r²SCAN+rVV10+SOC run on AlLa2Si (space group Pmc2_1) finished: density of states within about 0.2 eV of the Fermi level = 0.906 states/eV per atom
DFT-HSE06 run on (100)-oriented Ta8Ti surface (space group I4/mmm), 9.8 Å thick finished: density of states within about 0.2 eV of the Fermi level = 0.682 states/eV per atom
r²SCAN+SOC run on (001)-oriented LaRh4Sn6 surface (space group I-42m), 4.8 Å thick finished: density of states within about 0.2 eV of the Fermi level = 0.439 states/eV per atom
OFR2 run on (10-10)-oriented Mn5Rh surface (space group P-62m), 15.1 Å thick finished: density of states within about 0.2 eV of the Fermi level = 1.270 states/eV per atom